DFT results

An O atom (bonded to 2 Ga and 1 Zn; to 1 In, 1 Ga and 1 Zn without the defect; 2.47 Å from the defect) at an O vacancy with one H 3.0 Å away (charge -1; as H on metal; the missing O was bonded to 1 In, 1 Ga and 1 Zn; the metals nearest to the vacant site are Zn at 1.6 Å, In at 2.0 Å, Ga at 2.5 Å, Zn at 3.1 Å and Zn at 3.5 Å) in InGaZnO4 quenched into the amorphous state at 270 K ps⁻¹ was studied in LAK on r²SCAN geometries (remark: such values missed their lab check; a learned potential made the glass; it may ionize in a larger cell; metals trap two of the electrons, and in HSE06 such forms are almost never as stable as charge +1; includes a lasting rearrangement of the glass), where its ¹⁷O NMR quadrupolar coupling parameter C_Q equals 4.86 MHz.

Within HSE06 on r²SCAN geometries, an O atom (bonded to 2 In and 2 Zn; 3.08 Å from the defect) at an O vacancy holding two H (charge 0; as two H on metals; the missing O was bonded to 1 In and 2 Zn; nearest metals Zn at 2.0 Å, In at 2.1 Å, Zn at 2.3 Å, In at 3.4 Å and In at 3.4 Å) in amorphous In-Zn oxide (In:Zn = 2:1) (remark: such values missed their lab check; a learned potential made the glass) is found to have a ¹⁷O NMR quadrupolar coupling parameter C_Q of 3.07 MHz.

Within HSE06 on r²SCAN geometries, an O atom (bonded to 3 In and 1 Zn; 2.68 Å from the defect) at an O vacancy (charge 0; the missing O was bonded to 2 In and 1 Ga; nearest metals In at 1.7 Å, In at 1.9 Å, Ga at 2.6 Å, Ga at 3.1 Å and Ga at 3.4 Å) in amorphous In-Ga-Zn oxide (In:Ga:Zn = 3:2:1) (remark: such values missed their lab check; a learned potential made the glass) is found to have a ¹⁷O NMR quadrupolar coupling parameter C_Q of -2.26 MHz.

Within LAK on r²SCAN geometries, an O atom (bonded to 2 Ga and 1 Zn; 3.90 Å from the defect) at interstitial H (charge -1; as a hydroxyl; nearest metals Ga at 2.4 Å, Zn at 2.6 Å, Zn at 2.7 Å, Zn at 3.1 Å and Ga at 3.2 Å) in Ga-Zn-O in the amorphous phase (Ga:Zn at. ratio 2:1) (remark: such values missed their lab check; a learned potential made the glass; metals trap two of the electrons; the sign means little, as η is near 1) is found to have a ¹⁷O NMR quadrupolar coupling parameter C_Q of 4.95 MHz.

An O atom (bonded to 1 Ga and 2 Zn; 3.94 Å from the defect) at interstitial H (charge -1; as a hydroxyl; nearest metals Ga at 2.3 Å, Ga at 2.5 Å, Ga at 2.5 Å, Zn at 3.0 Å and Zn at 3.5 Å) in Ga-Zn-O in the amorphous phase (Ga:Zn at. ratio 1:2) was studied in LAK on r²SCAN geometries (remark: such values missed their lab check; a learned potential made the glass; metals trap two of the electrons, and in HSE06 such forms are almost never as stable as charge +1), where its ¹⁷O NMR quadrupolar coupling parameter C_Q equals 4.68 MHz.

Within LAK on r²SCAN geometries, an O atom (bonded to 4 Zn at 1.90 to 2.10 Å) in In-Zn-O in the amorphous phase (In:Zn at. ratio 1:2) (melt-quench model no. 5, without defects) (remark: such values missed their lab check; a learned potential made the glass) is found to have a ¹⁷O NMR quadrupolar coupling parameter C_Q of 1.81 MHz.

Within LAK on r²SCAN geometries, an O atom (bonded to 3 In and 1 Zn; 2.94 Å from the defect) at an O vacancy (charge 0; the missing O was bonded to 3 In and 1 Ga; nearest metals In at 1.5 Å, Ga at 1.8 Å, In at 2.3 Å, In at 2.4 Å and Zn at 3.0 Å) in amorphous In-Ga-Zn oxide (In:Ga:Zn = 3:1:2) (remark: such values missed their lab check; a learned potential made the glass; it may ionize in a larger cell; the sign means little, as η is near 1) is found to have a ¹⁷O NMR quadrupolar coupling parameter C_Q of -2.24 MHz.

Within LAK on r²SCAN geometries, an O atom (bonded to 1 In and 3 Ga; 2.56 Å from the defect) at an O vacancy holding one H (charge -1; as H on metal; the missing O was bonded to 1 In and 2 Ga; nearest metals Ga at 1.6 Å, Ga at 1.6 Å, In at 2.3 Å, In at 3.4 Å and Ga at 3.6 Å) in In-Ga-O in the amorphous phase (In:Ga at. ratio 1:1) (remark: such values missed their lab check; a learned potential made the glass; metals trap two of the electrons, and in HSE06 such forms are almost never as stable as charge +1; the sign means little, as η is near 1) is found to have a ¹⁷O NMR quadrupolar coupling parameter C_Q of -2.90 MHz.

An O atom (bonded to 4 In; 2.62 Å from the defect) at interstitial H (charge -1; as H on metal; nearest metals In at 1.9 Å, In at 2.0 Å, In at 2.8 Å, Zn at 3.0 Å and In at 3.2 Å) in In-Zn-O in the amorphous phase (In:Zn at. ratio 5:1) was studied in HSE06 on r²SCAN geometries (remark: such values missed their lab check; a learned potential made the glass; usually not the lowest form at this charge; includes a lasting rearrangement of the glass), where its ¹⁷O NMR quadrupolar coupling parameter C_Q equals 2.79 MHz.

Within LAK on r²SCAN geometries, an O atom (bonded to 2 In, 1 Ga and 1 Zn; 3.78 Å from the defect) at an O vacancy with one H 2.8 Å away (charge -1; as H on metal; the missing O was bonded to 3 In; the metals nearest to the vacant site are In at 1.6 Å, In at 1.8 Å, In at 2.3 Å, In at 3.2 Å and Ga at 3.6 Å) in In-Ga-Zn oxide (amorphous, 3:1:1 metal atomic ratio) (remark: such values missed their lab check; a learned potential made the glass; it may ionize in a larger cell; metals trap two of the electrons, and in HSE06 such forms are almost never as stable as charge +1) is found to have a ¹⁷O NMR quadrupolar coupling parameter C_Q of 1.69 MHz.

An O atom (bonded to 3 Ga; 3.16 Å from the defect) at an O vacancy with two H 3.5 and 4.1 Å away (charge 0; as two H on metals; the missing O was bonded to 1 In and 2 Ga; the metals nearest to the vacant site are Ga at 2.0 Å, In at 2.0 Å, Ga at 2.3 Å, In at 3.0 Å and In at 3.5 Å) in In-Ga-O in the amorphous phase (In:Ga at. ratio 1:2) was studied in HSE06 on r²SCAN geometries (remark: such values missed their lab check; a learned potential made the glass), where its ¹⁷O NMR quadrupolar coupling parameter C_Q equals 3.91 MHz.

Within LAK on r²SCAN geometries, an O atom (of a hydroxyl; neighbours In at 2.20 Å (which has 6 O), In at 2.32 Å (6 O); H at 0.980 Å; 0.98 Å from the defect) at interstitial H (charge -1; as a hydroxyl; nearest metals In at 2.5 Å, In at 2.7 Å, In at 2.8 Å, In at 3.2 Å and In at 3.3 Å) in In-Ga-Zn oxide (amorphous, 4:1:1 metal atomic ratio) (remark: such values missed their lab check; a learned potential made the glass; metals trap two of the electrons, and in HSE06 such forms are almost never as stable as charge +1; includes a lasting rearrangement of the glass) is found to have a ¹⁷O NMR quadrupolar coupling parameter C_Q of 6.02 MHz and an electric field gradient asymmetry parameter of 0.76.

Within r²SCAN with semicore states, an O atom (bonded to 3 Ga at 1.83 to 1.96 Å) in In-Ga-Zn oxide (amorphous, 1:4:1 metal atomic ratio) (melt-quench model no. 8, without defects) (remark: such values missed their lab check; a learned potential made the glass) is found to have a ¹⁷O NMR quadrupolar coupling parameter C_Q of 4.71 MHz.

Within LAK on r²SCAN geometries, an O atom (bonded to 3 Ga at 1.82 to 1.93 Å) in amorphous Ga-Zn oxide (Ga:Zn = 5:1) (defect-free, quenched sample 8) (remark: such values missed their lab check; a learned potential made the glass) is found to have a ¹⁷O NMR quadrupolar coupling parameter C_Q of 5.07 MHz.

An O atom (bonded to 4 In; 2.91 Å from the defect) at interstitial H (charge +1; as a hydroxyl; nearest metals Ga at 2.3 Å, In at 2.4 Å, Ga at 2.6 Å, In at 3.0 Å and In at 3.4 Å) in In-Ga-O in the amorphous phase (In:Ga at. ratio 2:1) was studied in DFT (r2SCAN) (remark: such values missed their lab check; a learned potential made the glass), where its ¹⁷O NMR quadrupolar coupling parameter C_Q equals -1.86 MHz and its electric field gradient asymmetry parameter equals 0.70.

An O atom (bonded to 2 In and 2 Zn; 3.13 Å from the defect) at an O vacancy (charge +2; the missing O was bonded to 2 In and 2 Zn; nearest metals Zn at 1.8 Å, In at 2.6 Å, Zn at 2.6 Å, In at 2.7 Å and In at 3.4 Å) in amorphous In-Ga-Zn oxide (In:Ga:Zn = 2:1:3) was studied in DFT (r2SCAN) (remark: such values missed their lab check; a learned potential made the glass; includes a lasting rearrangement of the glass), where its ¹⁷O NMR quadrupolar coupling parameter C_Q equals -1.59 MHz and its electric field gradient asymmetry parameter equals 0.33.

An O atom (bonded to 1 Ga and 3 Zn at 1.85 to 2.22 Å) in amorphous Ga-Zn oxide (Ga:Zn = 1:5) (defect-free, quenched sample 3) was studied in LAK on r²SCAN geometries (remark: such values missed their lab check; a learned potential made the glass), where its ¹⁷O NMR quadrupolar coupling parameter C_Q equals 2.49 MHz.

Within DFT (r2SCAN), an O atom (bonded to 2 Ga and 1 Zn; 2.49 Å from the defect) at interstitial H (charge +1; as a hydroxyl; nearest metals Zn at 2.4 Å, Ga at 2.4 Å, Zn at 2.4 Å, Ga at 2.6 Å and Zn at 3.0 Å) in amorphous Ga-Zn oxide (Ga:Zn = 1:1) (remark: such values missed their lab check; a learned potential made the glass) is found to have a ¹⁷O NMR quadrupolar coupling parameter C_Q of 5.57 MHz and an electric field gradient asymmetry parameter of 0.45.

An O atom (bonded to 3 In and 1 Ga at 1.86 to 2.36 Å) in amorphous In-Ga-Zn oxide (In:Ga:Zn = 10:1:1) (defect-free, quenched sample 5) was studied in LAK on r²SCAN geometries (remark: such values missed their lab check; a learned potential made the glass), where its ¹⁷O NMR quadrupolar coupling parameter C_Q equals 2.26 MHz.

An O atom (bonded to 1 In and 4 Zn; to 1 In and 3 Zn without the defect; 3.64 Å from the defect) at an O vacancy holding one H (charge -1; as H on metal; the missing O was bonded to 2 In and 2 Zn; nearest metals Zn at 1.9 Å, In at 1.9 Å, Zn at 2.1 Å, In at 2.4 Å and Zn at 2.7 Å) in In-Zn-O in the amorphous phase (In:Zn at. ratio 1:3) was studied in LAK on r²SCAN geometries (remark: such values missed their lab check; a learned potential made the glass; it may ionize in a larger cell; metals trap two of the electrons, and in HSE06 such forms are almost never as stable as charge +1), where its ¹⁷O NMR quadrupolar coupling parameter C_Q equals 2.16 MHz.

Within HSE06 on r²SCAN geometries, an O atom (bonded to 1 In, 2 Ga and 1 Zn; to 1 In, 1 Ga and 2 Zn without the defect; 2.77 Å from the defect) at interstitial H (charge -1; as a hydroxyl; nearest metals Zn at 2.3 Å, Zn at 2.4 Å, In at 2.6 Å, Ga at 2.6 Å and Ga at 2.7 Å) in In-Ga-Zn oxide (amorphous, 2:3:1 metal atomic ratio) (remark: such values missed their lab check; a learned potential made the glass; metals trap two of the electrons, and in HSE06 such forms are almost never as stable as charge +1; includes a lasting rearrangement of the glass) is found to have a ¹⁷O NMR quadrupolar coupling parameter C_Q of 2.25 MHz.